* InOTe2Y (#129): OFR2 formation energy from the elements -1.68 eV atom⁻¹
* Mn2Pt3Zn (#164): PBEsol (remark: not the ground state) formation energy from the elements -0.33 eV atom⁻¹
* AgLuS2 (#166): r2SCAN formation energy from the elements -1.51 eV atom⁻¹
* AsBInSb (#123): LDA formation energy from the elements 0.77 eV atom⁻¹
* In4S4Si (#9): vdW-DF (remark: doubtful: it includes the strain energy of another functional's geometry) formation energy from the elements -0.65 eV atom⁻¹
* cubic perovskite cesium lead bromide: TPSS (remark: doubtful: it includes the strain energy of another functional's geometry) formation energy from the elements -1.40 eV atom⁻¹
* BiCsKLaSe4 (#10): r2SCAN formation energy from the elements -1.48 eV atom⁻¹
* GeO4Ti (#82): LDA formation energy from the elements -2.58 eV atom⁻¹
* Bi2Sb2Sc2Te9 (#8): optB88-vdW (remark: doubtful: it includes the strain energy of another functional's geometry) formation energy from the elements -0.54 eV atom⁻¹
* CaCu6Ge2 (#123): r2SCAN formation energy from the elements -0.18 eV atom⁻¹
* BaAgCuSb2 (P4/nmm): PBEsol formation energy from the elements -0.53 eV atom⁻¹
* CdHg4Se2Te4Zn (#5): PBEsol (remark: doubtful: it relaxed to a cell whose proportions differ from the given one's by over 8%) formation energy from the elements -0.19 eV atom⁻¹